First-principles data

otherwise clean Si(001)-2×1, reaction I* + H* → HI(g) (recombinative desorption) at the two atoms of one dimer (Ge-I and Ge-H), 2.36 nm² cell by r2SCAN+rVV10 => I-H distance at the transition state (a bond that the reaction forms) 1.65 Å, Ge-H distance at the transition state (a bond that the reaction breaks) 2.75 Å, Ge-I distance at the transition state (a bond that the reaction breaks) 2.91 Å, lower bound on the transition state's imaginary frequency 50 cm-1